According to optB88-vdW//r2SCAN+rVV10, the reaction Mo(NtBu)2(NMe2)2 → Mo(NtBu)2(NMe2)* + NMe2* (Mo(NtBu)2(NMe2)2 = bis(tert-butylimido)bis(dimethylamido)molybdenum) at a full inhibitor layer of butanethiol (bound by BuSH → C4H9* + S* + ½ H2; 2.7 per nm²) on clean W(110) surface (1.48 nm² supercell) (remark: not checked against measurements; an unconfirmed saddle; the inhibitors move aside, over an unknown barrier) has a TS energy relative to separated reactants of 0.48 eV, an activation energy Ea referenced to the adsorbed state of 1.61 eV and an inhibitor-induced shift in transition-state energy (inhibited minus uninhibited surface, each at its best site) of 5.28 eV.

At the rev-vdW-DF2//r2SCAN+rVV10 level, the reaction [C8H17S]* + MoCl5 → Cl* + [C8H17S]MoCl4 at a full inhibitor layer of 1-octanethiol (bound by OctSH + OH* → C8H17S* + H2O; 4.5 per nm²) on amorphous Al2O3 with 7.2 OH/nm² (1.11 nm² supercell) (remark: not checked against measurements; from a constrained structure, not a true saddle; one patch of a glass that a learned potential made; the slab has a lower form; the top may be a constrained point on the way into the layer) shows a TS energy relative to separated reactants of 0.32 eV.

According to r2SCAN+rVV10, the reaction [C6H5N]H* + HfCpCl3 → [C6H5N]Hf(C5H5)Cl2* + HCl (HfCpCl3 = trichloro(cyclopentadienyl)hafnium) at a full inhibitor layer of aniline (bound by aniline → C6H6N* + ½ H2; 1.9 per nm²) on clean Ru(0001) surface (1.57 nm² supercell) (remark: not checked against measurements; a higher saddle may lie on the way; from a constrained structure, not a true saddle; the true top may be higher) has a TS energy relative to separated reactants of -0.77 eV and an activation energy Ea referenced to the adsorbed state of 1.80 eV.

At the HSE06-D3(BJ)//r2SCAN+rVV10 level, the reaction O-H* + Ru(dmbd)(CO)3 → O-Ru(CO)3(dmbd·H)* (Ru(dmbd)(CO)3 = tricarbonyl(2,3-dimethylbutadiene)ruthenium) at a full inhibitor layer of bis(dimethylamino)dimethylsilane (bound by SiMe2(NMe2)2 + H* → SiC4H12N* + C2H7N; 2.1 per nm²), less one molecule per cell, on amorphous SiO2 with 4.1 OH/nm² (1.45 nm² supercell) (remark: not checked against measurements; one patch of a glass that a learned potential made; the reference layer relaxed to a lower form; the slab has a lower form) shows a TS energy relative to separated reactants of 1.44 eV, an activation energy Ea referenced to the adsorbed state of 2.15 eV and an E(adsorbed products) − E(separated reactants) of -0.20 eV.

According to HSE06-D3(BJ)//r2SCAN+rVV10, the reaction [C4H9O3P]H* + Hf(NMe2)4 → [C4H9O3P]Hf(NMe2)3* + HNMe2 (Hf(NMe2)4 = tetrakis(dimethylamido)hafnium) at a full inhibitor layer of butylphosphonic acid (bound by BuPO3H2 + OH* → PC4H10O3* + H2O; 5.6 per nm²) on Cu2O(100) with 5.6 bridging OH per nm² (a model of copper's native oxide) (1.43 nm² cell) (remark: not checked against measurements; from a constrained structure, not a true saddle) has a TS energy relative to separated reactants of 5.23 eV and an activation energy Ea referenced to the adsorbed state of 5.79 eV.

At the r2SCAN+rVV10 level, the reaction MoO2Cl2 → MoO2Cl2* (between the inhibitors) at a full inhibitor layer of butylamine (bound by BuNH2 → C4H10N* + ½ H2; 5.9 per nm²) on clean Mo(110) surface (1.54 nm² supercell) (remark: not checked against measurements; the inhibitors move aside, over an unknown barrier; the top may be a constrained point on the way into the layer) shows a TS energy relative to separated reactants of 1.24 eV.

According to optB88-vdW//r2SCAN+rVV10, the reaction [C5H7O2]* + Hf(NMe2)4 → NMe2* + [C5H7O2]Hf(NMe2)3* (Hf(NMe2)4 = tetrakis(dimethylamido)hafnium) at a full inhibitor layer of acetylacetone (enol) (bound by Hacac + OH* → C5H7O2* + H2O; 3.3 per nm²), less one molecule per cell, on amorphous HfO2 with 6.7 OH/nm² (1.19 nm² supercell) (remark: not checked against measurements; from a constrained structure, not a true saddle; one patch of a glass that a learned potential made; the constraint may raise the top) has a TS energy relative to separated reactants of 0.98 eV and an activation energy Ea referenced to the adsorbed state of 1.97 eV.

At the r2SCAN+rVV10 level, the reaction Si-O + H2O → Si-OH + H-O of one molecule with one Si-O bond in amorphous Y2Si2O7 network (one site selected for a low-lying product, d(Si–O) = 1.7 Å, attacked Si with 4 O neighbors, leaving O with 2 Si and 1 Y, ∠ at O = 128° and 139° from this bond) (remark: barely checked against measurements; a learned potential made the glass; other bonds change too; probably about 0.2 eV too low, to judge by coupled cluster on molecules; the search is unsure in glasses with a metal; the highest of 3 saddles; the H passes by way of another atom) shows a barrier height ΔE‡ relative to the infinitely separated molecule and glass of 1.19 eV.

According to rev-vdW-DF2//r2SCAN+rVV10, the reaction Ru(tmm)(CO)3 → Ru(tmm)(CO)2* + CO* (Ru(tmm)(CO)3 = tricarbonyl(trimethylenemethane)ruthenium) at a full inhibitor layer of benzotriazole (bound by benzotriazole → C6H4N3* + ½ H2; 5.0 per nm²) on pristine TiN(100) (1.78 nm² supercell) (remark: not checked against measurements; a surface atom is drawn up, over an unknown barrier; from a constrained structure, not a true saddle; its electronic state is in doubt) has a TS energy relative to separated reactants of 6.09 eV, an activation energy Ea referenced to the adsorbed state of 6.40 eV and an inhibitor-induced shift in transition-state energy (inhibited minus uninhibited surface, each at its best site) of 6.38 eV.

At the r2SCAN+rVV10 level, the reaction O-[C5H13O2Si]* + MoCl5 → O-MoCl4* + [C5H13O2Si]Cl at a full inhibitor layer of trimethoxy(propyl)silane (bound by Si(nPr)(OMe)3 + H* → SiC5H13O2* + CH4O; 2.0 per nm²) on amorphous TiO2 with 4.1 OH/nm² (1.46 nm² supercell) (remark: not checked against measurements; an unconfirmed saddle; one patch of a glass that a learned potential made) shows a TS energy relative to separated reactants of 0.69 eV and an activation energy Ea referenced to the adsorbed state of 1.48 eV.

At the PBE0-D3(BJ) on r2SCAN+rVV10 geometries level, the reaction Si-O + H2O → Si-OH + H-O of one molecule with one Si-O bond in amorphous La2Si2O7 (at one 1.6 Å bond picked as typical, with the attacked Si bonded to 4 O, and the leaving O to 1 Si and 2 La at angles of 124° and 134° to the bond) (remark: barely checked against measurements; a learned potential made the glass; other bonds change too; probably about 0.2 eV too low, to judge by coupled cluster on molecules; the search is unsure in glasses with a metal; the highest of 3 saddles; a higher saddle may lie on the way) shows a barrier height ΔE‡ relative to the infinitely separated molecule and glass of 1.17 eV.

According to r2SCAN+rVV10, the reaction Zr-O + H2O → Zr-OH + H-O of one molecule with one Zr-O bond in amorphous ZrSiO4 network (local environment of one typical 1.99 Å bond: 8 O around the attacked Zr, 1 Si and 1 Zr on the leaving O, whose remaining bond makes 160° with that bond) (remark: barely checked against measurements; a learned potential made the glass; other bonds change too; probably about 0.2 eV too low, to judge by coupled cluster on molecules; the search is unsure in glasses with a metal; the attacked bond doesn't fully break; a higher saddle may lie on the way) has a barrier height ΔE‡ relative to the infinitely separated molecule and glass of 1.52 eV.

At the r2SCAN+rVV10 level, the reaction MoO2Cl2 → MoOCl2* + O* at a full inhibitor layer of acetylacetone (enol) (bound by Hacac → C5H7O2* + ½ H2; 2.7 per nm²), less one molecule per cell, on clean Co(0001) surface (1.47 nm² supercell) (remark: not checked against measurements; from a constrained structure, not a true saddle) shows a TS energy relative to separated reactants of -2.03 eV, an activation energy Ea referenced to the adsorbed state of 0.48 eV and an inhibitor-induced shift in transition-state energy (inhibited minus uninhibited surface, each at its best site) of -0.02 eV.

According to rev-vdW-DF2 on r2SCAN+rVV10 geometries, the reaction Si-Si + HF → Si-F + H-Si of one molecule with one Si-Si bond in amorphous silicon nitride with excess silicon and 13 at.% incorporated H (SiN:H, simulated as Si52N56H16) (at a single typical bond 2.41 Å long, where the attacked atom has 1 Si–H, 2 Si–N and 1 Si–Si bonds and the leaving atom has 3 Si–N and 1 Si–Si, its back-bonds at 107°, 110° and 111° to the reacting bond) (remark: barely checked against measurements; the glass is a bond-switching model; other bonds change too; probably about 0.2 eV too low, to judge by coupled cluster on molecules) has a barrier height ΔE‡ relative to the infinitely separated molecule and glass of 1.55 eV and a barrier height from the molecule's lowest-energy configuration adjacent to the bond of 1.55 eV.

At the rev-vdW-DF2 on r2SCAN+rVV10 geometries level, the reaction B-O + NH3 → B-NH2 + H-O of one molecule with one B-O bond in BPSG dielectric containing three boron and two phosphorus atoms per 14 silicon atoms (represented by Si28B6P4O75) (for cleavage of one typical 1.35 Å bond between the B under attack (bound to 3 O) and the departing O (bound to 1 B and 1 Si, bond angle 149°)) (remark: barely checked against measurements; the glass is a bond-switching model; probably about 0.2 eV too low, to judge by coupled cluster on molecules) shows a barrier height ΔE‡ relative to the infinitely separated molecule and glass of 1.01 eV.

At the rev-vdW-DF2//r2SCAN+rVV10 level, the reaction N-H* + Ru(tmm)(CO)3 → N-Ru(CO)3(tmm·H)* (Ru(tmm)(CO)3 = tricarbonyl(trimethylenemethane)ruthenium) at a full inhibitor layer of benzoic acid (bound by PhCOOH + NH2* → C7H5O2* + NH3; 4.3 per nm²) on amorphous Si3N4 film surface with NH2 and NH site densities of 4.3 and 4.3 nm⁻², respectively (1.16 nm² supercell) (remark: not checked against measurements; from a constrained structure, not a true saddle; its edge-sharing tetrahedra may be unusually reactive; one patch of a glass that a learned potential made; the slab has a lower form) shows a TS energy relative to separated reactants of 4.65 eV, an activation energy Ea referenced to the adsorbed state of 5.10 eV and an inhibitor-induced shift in transition-state energy (inhibited minus uninhibited surface, each at its best site) of 4.27 eV.